First-principles data

Task: estimate the LAK result for a 2D sheet of BiSb3Te6.
Answer: ionization potential (IP) 5.12 eV

Task: estimate the PBE result for a sheet of MgZnAsCl (-0.5% biaxial strain in its plane) (remark: doubtful).
Answer: ionization potential (IP) 4.65 eV

Q: What does PBEsol give for a sheet of CdBiSbTe4?
A: The ionization potential (IP) is 4.99 eV.

Q: What does HSE06 give for a sheet of GeSe (+1.5% biaxial strain in its plane)?
A: The ionization potential (IP) is 4.71 eV.

Task: estimate the PBE result for a 2D sheet of ordered SnS0.5Te0.5 (under an in-plane biaxial strain of +1%).
Answer: ionization potential (IP) 4.21 eV

Q: What does PBE give for a 2D sheet of WS2?
A: The ionization potential (IP) is 5.63 eV.

Task: estimate the PBE result for a sheet of ScBiSb2Te6 (+1.5% biaxial strain in its plane) (remark: doubtful).
Answer: ionization potential (IP) 4.89 eV

Q: What does r2SCAN give for a 2D sheet of SnSiS2Se2 (under an in-plane biaxial strain of +6%) (remark: doubtful)?
A: The ionization potential (IP) is 6.85 eV.

Task: estimate the PBEsol result for a 2D sheet of SnCl2.
Answer: ionization potential (IP) 6.60 eV

Task: estimate the HSE06@PBE result for a 2D sheet of PbO (under an in-plane biaxial strain of -2%).
Answer: ionization potential (IP) 5.49 eV

Q: What does HSE06@PBE give for a sheet of Hf2ZrS2Se4 (+2.25% uniaxial strain in its plane, at right angles to a shortest lattice vector, other dimensions held)?
A: The ionization potential (IP) is 6.30 eV.

Q: What does LDA give for a sheet of AlSe?
A: The ionization potential (IP) is 6.07 eV.